Simulation summary

- the coincidence interface of Al(111) with Ti(0001), matched at 13:12 surface cells, rotated by 16.1°, Ti strained by 0.2% and 0.2%: PBEsol (remark: not checked against measurements; an idealized interface; a lower structure may exist; the misfit has moved into the conductor) work of cleaving inside the Al, leaving its interfacial layer attached 2.08 J/m²